Calculated properties

Formula & Space group & System & Functional & Remark & Result \\
\hline
MoN & Pnma & Au migration by the vacancy mechanism, on Mo's site, paired with a vacancy of Mo, axes b < c < a, rich limits set by the pure elements or spontaneous vacancies, ignoring other compounds & PBEsol on r²SCAN geometries & the same calculation in r2SCAN missed its lab check; the perfect host can distort, which makes this less sure; a structure wasn't relaxed in its final electronic state; diffusion in real samples may be far faster & Q with thermal equilibrium vacancies (Mo-rich limit) 3.53 eV; Q with thermal equilibrium vacancies (N-rich limit) 2.46 eV \\
OsAl & Pm-3m & Pt migration by the vacancy mechanism, on Al's site, paired with a vacancy of Al, rich limits set by the pure elements or spontaneous vacancies, ignoring other compounds & PBEsol on r²SCAN geometries & the same calculation in r2SCAN missed its lab check; a lower, disordered structure isn't counted; an upper bound; diffusion in real samples may be far faster & Q with thermal equilibrium vacancies (Os-rich limit) 5.94 eV; Q with thermal equilibrium vacancies (Al-rich limit) 6.65 eV \\